With r²SCAN+rVV10, we obtain for the reaction O-Ni(C5H5)* + N2H4 → O-Ni(NHNH2)* + CpH (co-reactant's ligand exchange; following O-H* + NiCp2 → O-Ni(C5H5)* + CpH; the grafted Ni is bonded to one O of the surface) on silanol-terminated SiO2(101) in the α-cristobalite structure, α_OH = 4.9 OH/nm² (single silanols only) (1.63 nm² cell) (remark: this method missed its lab check on barriers) an activation barrier (from the adsorbed state) of 1.60 eV, a transition-state energy (relative to the separated reactants) of 0.34 eV, a reverse barrier (from the adsorbed products) of 0.09 eV and an overall barrier (largest rise from any state to a later one, desorption included) of 1.77 eV.